Computed values

r2SCAN+rVV10 run on monoclinic NbTe₂ in C2/m finished: crystal density = 7.23 g/cm^3, energy relative to the most stable decomposition products = -52 meV/atom, cohesive energy of the solid = 4.47 eV per atom, DOS at the Fermi level = 0.36 per eV per atom [experiment: density 7.37 g/cm³ (monoclinic, distorted octahedral)]
r²SCAN run on hexagonal RhB finished: bulk modulus B_0 = 295 GPa
r²SCAN run on CoIr in R3̄m finished: crystal density = 16.27 g/cm^3, cohesive energy of the solid = 5.85 eV per atom, DOS at the Fermi level = 1.09 per eV per atom
r²SCAN run on CsTa₈B₂Te₈ in P422 finished: crystal density = 8.44 g/cm^3, energy relative to the most stable decomposition products = -15 meV/atom, cohesive energy of the solid = 5.61 eV per atom, DOS at the Fermi level = 0.47 per eV per atom
r²SCAN run on Fe₂CoAl₈ in C2/m finished: bulk modulus B_0 = 109 GPa
r²SCAN run on La3Bi5O12 in C2/m finished: magnetic moment = 0.00 μ_B/atom
r²SCAN run on Sc₃C₂ in C2/m finished: crystal density = 3.30 g/cm^3, energy relative to the most stable decomposition products = 41 meV/atom, cohesive energy of the solid = 6.04 eV per atom, DOS at the Fermi level = 0.08 per eV per atom
r²SCAN run on BaCaSiO₄ in P3m1 finished: crystal density = 4.39 g/cm^3, energy relative to the most stable decomposition products = 47 meV/atom, cohesive energy of the solid = 6.13 eV per atom
r²SCAN run on Ca3P2 in Ia-3 finished: magnetic moment = 0.00 μ_B/atom
HSE run on Na₁₈MnV₅Cl₃₆ in P1̄ finished: ΔH_f = -1.82 eV per atom
r2SCANh run on Mg₁₅BeSn₁₆P₃₂ in P4̄ finished: ΔH_f = -0.41 eV per atom
r²SCAN run on Rb₂LiYH₆ in Fm3̄m finished: crystal density = 2.71 g/cm^3, cohesive energy of the solid = 2.49 eV per atom